{"formula": "La4Co2Zn2Cd", "sg": "P2/m", "xc": "MACE-MPA-0 (machine-learned potential)", "GH [GPa]": 21.47, "polycrystalline Young's modulus (Hill) [GPa]": 55.65, "highest phonon frequency at q = 0 for the cell used in the calculation [cm^-1]": 155.3, "νH": 0.296, "longitudinal sound velocity vl (polycrystalline) [km/s]": 3.275, "transverse sound velocity vt of the polycrystalline aggregate [km/s]": 1.763}
{"formula": "CaMgAu2", "case": "(10-10) film, about 9 Å thick (on the ordered crystal's own axes), with Zn for the outermost Au", "xc": "vdW-DF-C09", "mean density of states in a window of roughly ±0.2 eV centred on EF [states/eV per atom]": 0.555}
{"formula": "Au4Cu4Ge", "sg": "I4/mmm", "case": "(001) surface, film thickness 5.7 Å", "xc": "DFT (PBEsol)", "specific surface energy [J/m2]": 1.20}
{"formula": "Au2AgZn", "sg": "P4/mmm", "case": "(110) surface, film thickness 10.4 Å", "xc": "PET-OMat-S (machine-learned potential)", "specific surface energy [J/m2]": 0.81}
{"formula": "Zr4ZnIn", "sg": "C2/m", "case": "(110) surface, film thickness 10.9 Å", "xc": "hybrid DFT (HSE06)", "mean density of states in a window of roughly ±0.2 eV centred on EF [states/eV per atom]": 0.461}
{"formula": "Sc2BiS", "sg": "Pmmn", "xc": "DFT (PBEsol)", "V/N [Å³ per atom]": 21.6}
{"formula": "Sc3InO2", "sg": "Pmmn", "case": "neutral O vacancy, 24-atom cell, from the pure elements", "xc": "MACE-MPA-0 (machine-learned potential)", "formation energy E_f [eV]": 6.32}
{"formula": "FePdNi4", "sg": "C2/m", "case": "(100) surface, film thickness 11.3 Å", "xc": "DFT (PBEsol)", "mean density of states in a window of roughly ±0.2 eV centred on EF [states/eV per atom]": 1.108, "spin polarization near the Fermi level [%]": -68.54, "largest atomic spin magnetic moment [Bohr magnetons]": 2.845}
{"formula": "TaPd5Al4", "sg": "P4/mmm", "case": "(110) surface, film thickness 8.4 Å", "xc": "DFT (PBEsol)", "workfunction [eV]": 4.72}
{"formula": "YCu4Ga8", "sg": "C2/m", "case": "v_{Ga}⁰ (site 3 of 4), periodic cell with 26 atoms", "xc": "HISS", "mean density of states in a window of roughly ±0.4 eV centred on EF [states/eV per atom]": 0.234}
{"formula": "Hf5Bi4", "sg": "I4/m", "xc": "PET-OMat-S (machine-learned potential)", "remark": "without LO-TO splitting", "top zone-centre optical mode [cm^-1]": 146}
{"formula": "Rh3Ga4", "sg": "R-3m", "case": "v_{Ga}⁰ (11-fold site), supercell of 28 atoms, under rhodium-rich conditions", "xc": "mBEEF", "remark": "doubtful: it includes the strain energy of another functional's geometry", "formation energy E_f [eV]": 1.12}
{"formula": "PtPd3In4", "sg": "R-3m", "case": "v_{Pd}⁰ (8-fold site), periodic cell with 32 atoms", "xc": "hybrid DFT (HSE06)", "mean density of states in a window of roughly ±0.4 eV centred on EF [states/eV per atom]": 0.304}
{"formula": "Mn3CuSn2S8", "sg": "R3m", "case": "Cu_{S}⁰ (4-fold site), periodic cell with 28 atoms", "xc": "DFT (PBEsol)", "mean outward relaxation of the nearest neighbours around the defect [Å]": 0.158, "greatest distance moved by any host atom [Å]": 0.412}
{"formula": "CdZn5Se4TeS", "sg": "P3", "xc": "SevenNet-l3i5 (machine-learned potential)", "V/N [Å³ per atom]": 25.0}
{"formula": "HfGeN2O", "sg": "Cc", "case": "(010) surface, 9.3 Å film", "xc": "DFT (LDA)", "remark": "doubtful: the cells may differ in a second way, such as a distortion that only some of them made, so their differences needn't come from the stated change", "CBM depth below vacuum [eV]": 2.80}
{"formula": "Mo4W2Si3", "sg": "C2", "xc": "AM05", "mean density of states in a window of roughly ±0.4 eV centred on EF [states/eV per atom]": 0.498}
{"formula": "VRh", "sg": "P4/mmm", "case": "Cd_{Rh}, on 1 of 16 sublattice sites", "xc": "DFT (r2SCAN)", "lattice parameter a [Å]": 2.720, "c-axis lattice parameter [Å]": 3.668, "average bond length at the dopant site (12 nearest neighbors) [Å]": 2.762, "ΔV_atom/V_atom [%]": 1.262}
{"formula": "PbVO3Cl", "sg": "Pnma", "case": "(001) surface, 7.1 Å film", "xc": "DFT (r2SCAN)", "VBM depth below vacuum [eV]": 7.67}
{"formula": "Cd5SSe2Te2", "sg": "Cm", "case": "(010) surface, 4.4 Å film", "xc": "mBEEF", "VBM depth below vacuum [eV]": 6.00}
{"formula": "Co4Pt3Mn2", "sg": "C2/m", "xc": "DFT (r2SCAN)", "remark": "doubtful: it relaxed to a cell whose proportions differ from the given one's by over 8%", "V/N [Å³ per atom]": 13.4}
{"formula": "AgAuSn2", "sg": "Pnnm", "xc": "DFT (PBEsol)", "mean density of states in a window of roughly ±0.4 eV centred on EF [states/eV per atom]": 0.344, "excess enthalpy over a mechanical mixture of P63/mmc AuSn and P63/mmc AgSn [meV per atom]": -10.50}
{"formula": "PdRhSe3", "sg": "R-3", "case": "(10-10) surface, film thickness 5.5 Å", "xc": "DFT (r2SCAN)", "workfunction [eV]": 5.42}
{"formula": "Ba4Pd5Rh3Cd4", "sg": "Cm", "xc": "hybrid DFT (HSE06)", "mean density of states in a window of roughly ±0.4 eV centred on EF [states/eV per atom]": 0.405}
{"formula": "Sr2H2BrI", "sg": "P4mm", "case": "Se substituting for I, 1 in 8", "xc": "MGGAC", "remark": "doubtful: differences from other cells or methods may come from unequal k-meshes, smearings or other settings", "largest atomic spin magnetic moment [Bohr magnetons]": 0.465}
{"formula": "NbSn4S8Se2", "sg": "P-3m1", "case": "Br_{Se}, on 1 of 6 sublattice sites", "xc": "r2SCAN+D3(BJ)", "mean density of states in a window of roughly ±0.4 eV centred on EF [states/eV per atom]": 0.241}
{"formula": "Ti7Sn4", "sg": "C2/m", "case": "Cd_{Sn} (10-fold site), on 1 of 12 sublattice sites", "xc": "DFT (r2SCAN)", "mean density of states in a window of roughly ±0.4 eV centred on EF [states/eV per atom]": 0.971}
{"formula": "chalcopyrite LiGaSe2", "xc": "DFT (PBEsol)", "electron effective mass m* [mₑ]": 0.23}
{"formula": "Pd2Te3", "sg": "R-3c", "case": "Br_{Te}, on 1 of 18 sublattice sites", "xc": "optB88-vdW", "mean density of states in a window of roughly ±0.4 eV centred on EF [states/eV per atom]": 0.530}
{"formula": "Y5RhAu4", "sg": "P4/mmm", "case": "(110) surface, film thickness 7.5 Å", "xc": "hybrid DFT (HSE06)", "workfunction [eV]": 3.30}
{"formula": "In2Al3As4Sb", "sg": "I-4m2", "case": "Li_{i}⁰, 30-atom cell, chemical potentials of the pure elements", "xc": "MACE-MPA-0+D3(BJ) (machine-learned potential)", "formation energy E_f [eV]": -0.44}
{"formula": "Mg5Zn", "sg": "P-6m2", "case": "(11-20) surface, film thickness 7.8 Å", "xc": "r2SCAN+D3(BJ)", "computed band gap Eg [eV]": 0.00}